Computed values

RbFe(HPO3)2 (space group P63mc)
functional: r²SCAN+U
electric field gradient V_zz at Rb: -0.80 ×10²¹ V/m²
η of the EFG at Rb: 0.00
magnitude of the Rb quadrupole coupling constant: 2.59 MHz
highest ν_NQR(Rb): 1.30 MHz
electric field gradient V_zz at Fe: 1.79 ×10²¹ V/m²
η of the EFG at Fe: 0.01

YScSb (space group I4/mmm)
functional: r²SCAN+rVV10
electric field gradient V_zz at Sb: 1.73 ×10²¹ V/m²
η of the EFG at Sb: 0.00
magnitude of the Sb quadrupole coupling constant: 22.7 MHz
highest ν_NQR(Sb): 6.80 MHz

BaPtSnSi2 (space group I4mm)
functional: r2SCAN
electric field gradient V_zz at Si: 4.38 ×10²¹ V/m²
η of the EFG at Si: 0.01

Sc2Rh4Ir2B (space group I4/mmm)
functional: r2SCAN
electric field gradient V_zz at Sc: 0.82 ×10²¹ V/m²
η of the EFG at Sc: 0.00
magnitude of the Sc quadrupole coupling constant: 4.35 MHz
highest ν_NQR(Sc): 0.933 MHz
electric field gradient V_zz at Rh: -3.99 ×10²¹ V/m²
η of the EFG at Rh: 0.56